Task: estimate the HSE06+rVV10 on r²SCAN+rVV10 geometries result for one cesium atom on free-standing monolayer 1H-WSe2 with one tungsten vacancy (remark: not checked against measurements).
Answer: energy barrier for penetration through the sheet from above, measured from the landing site 4.51 eV and Eb(bottom→top) through the sheet, referenced to the landing site 4.51 eV

Q: What does RPBE on r²SCAN+rVV10 geometries give for lone platinum adatom on suspended monolayer graphene with a carbon monovacancy (remark: not checked against measurements; leaving the opening costs more)?
A: The energy barrier for passing through the monolayer from the landing site is 3.35 eV.

Q: What does RPBE on r²SCAN+rVV10 geometries give for a single Ti atom on free-standing graphene with a single C vacancy (biaxial tension, 4%) (remark: not checked against measurements; the saddle is unconfirmed; leaving the opening costs more)?
A: The energy barrier for passing through the monolayer from the landing site is 2.95 eV.

Q: What does HSE06+rVV10 on r²SCAN+rVV10 geometries give for one bismuth atom on a free-standing graphene sheet with a double-vacancy defect (remark: not checked against measurements; leaving the opening costs more)?
A: The energy barrier for passing through the monolayer from the landing site is 2.31 eV.

Task: estimate the rev-vdW-DF2 on r²SCAN+rVV10 geometries result for isolated strontium atom on a free-standing hexagonal BN monolayer with a divacancy (remark: not checked against measurements; leaving the opening costs more).
Answer: energy barrier for passing through the monolayer from the landing site 3.68 eV

Q: What does r²SCAN+rVV10 give for Cd adatom on free-standing h-BN monolayer containing a four-atom nanopore (one N and its three nearest neighbours) with one H attached to each of its 6 rim atoms (remark: not checked against measurements)?
A: The energy barrier for passing through the monolayer from the landing site is 2.17 eV.

Task: estimate the rev-vdW-DF2 on r²SCAN+rVV10 geometries result for single Bi adatom on a free-standing pristine 1T-HfSe2 monolayer (remark: not checked against measurements; may not be converged; assumes that the spin changes freely).
Answer: energy barrier for passing through the monolayer from the landing site 2.55 eV

Q: What does rev-vdW-DF2 on r²SCAN+rVV10 geometries give for one Cu atom on suspended single-layer 1H-WSe2 with a vacancy cluster of one W plus three nearest-neighbour Se atoms, cut from the top face (remark: not checked against measurements; leaving the opening costs more)?
A: The energy barrier for penetration through the sheet from above, measured from the landing site is 0.00 eV.

Q: What does r²SCAN+rVV10 give for lone cobalt adatom on suspended monolayer graphene with a carbon monovacancy (remark: not checked against measurements; leaving the opening costs more)?
A: The energy barrier for passing through the monolayer from the landing site is 2.78 eV.

Task: estimate the HSE06+rVV10 on r²SCAN+rVV10 geometries result for 1T-HfSe2 monolayer, free-standing, with one top-side Se point vacancy and one Ga atom (remark: not checked against measurements; assumes that the spin changes freely).
Answer: energy barrier for penetration through the sheet from above, measured from the landing site 2.03 eV and Eb(bottom→top) through the sheet, referenced to the landing site 1.69 eV

Q: What does r²SCAN+rVV10 on rev-vdW-DF2 geometries give for one Bi atom on defect-free freestanding single-layer 1H-NbS2 (remark: not checked against measurements; noisy, as this method makes the sheet falsely magnetic)?
A: The energy barrier for passing through the monolayer from the landing site is 5.56 eV.

Q: What does r²SCAN+rVV10 give for one magnesium atom on free-standing monolayer 1H-MoSe2 with one molybdenum vacancy (remark: not checked against measurements; the atom falls into the opening, which then holds it; leaving the opening costs more)?
A: The energy barrier for passing through the monolayer from the landing site is 0.00 eV.

Task: estimate the rev-vdW-DF2 on r²SCAN+rVV10 geometries result for one Hf atom on free-standing graphene with a single C vacancy (remark: not checked against measurements; leaving the opening costs more).
Answer: energy barrier for passing through the monolayer from the landing site 5.14 eV

Task: estimate the rev-vdW-DF2 on r²SCAN+rVV10 geometries result for one Fe atom on defect-free freestanding single-layer 1H-WSe2 (remark: not checked against measurements; the saddle is unconfirmed; assumes that the spin changes freely).
Answer: energy barrier for passing through the monolayer from the landing site 0.93 eV

Q: What does RPBE on r²SCAN+rVV10 geometries give for one Mo atom on free-standing pristine monolayer 1H-MoS2, at 4% biaxial tension (remark: not checked against measurements; may not be converged; a trap on the path costs more to leave; assumes that the spin changes freely)?
A: The energy barrier for passing through the monolayer from the landing site is 0.12 eV.

Task: estimate the r²SCAN+rVV10 result for single Sn atom on freestanding monolayer 1H-WSe2 with one W and its six coordinating Se atoms removed (remark: not checked against measurements; the empty opening is metastable; the atom falls into the opening, which then holds it; leaving the opening costs more).
Answer: energy barrier for passing through the monolayer from the landing site 0.00 eV